* cubic BAs (boron monoarsenide) (space group No. 216), Frank partial bounding an extrinsic stacking fault, Burgers vector 1/3⟨111⟩, line along ⟨110⟩, fault plane (111), lowest core structure found, dipole array with cores 17 Å apart: r2SCAN (remark: not checked against measurements) min. ΔV$_{Voronoi}$/V$_{bulk}$, As core -12.7 %, max. ΔV/V$_{bulk}$ of the atomic Voronoi cells at the As core 18.9 %
* cubic AlAs (aluminium arsenide) (space group No. 216), Frank partial bounding an extrinsic stacking fault, Burgers vector 1/3⟨111⟩, line along ⟨110⟩, fault plane (111), lowest core structure found, dipole array with cores 19 Å apart: r2SCAN (remark: not checked against measurements) min. ΔV$_{Voronoi}$/V$_{bulk}$, As core -11.6 %, max. ΔV/V$_{bulk}$ of the atomic Voronoi cells at the As core 11.8 %
* cubic Mo (molybdenum) (space group No. 229), 90° (edge) 1/2⟨111⟩ dislocation, Burgers vector 1/2⟨111⟩, line along ⟨112⟩, glide plane (110), dipole array with cores 24 Å apart: PBEsol (remark: not checked against measurements) lower bound of the signed atomic volume change (Voronoi, vs. bulk) at the core -4.9 %, maximum change in atomic Voronoi volume relative to bulk at the dislocation core 15.5 %, w$_{edge}$ (25–75% of the edge slip) 5.1 angstrom
* InN (space group P63mc), basal 30° Shockley partial, Burgers vector 1/3⟨1-100⟩, line along ⟨11-20⟩, glide plane (0001), core structure: glide set, unreconstructed, dipole array with cores 17 Å apart: r2SCAN (remark: not checked against measurements) min. ΔV$_{Voronoi}$/V$_{bulk}$, N core -3.8 %, max. ΔV/V$_{bulk}$ of the atomic Voronoi cells at the N core 15.7 %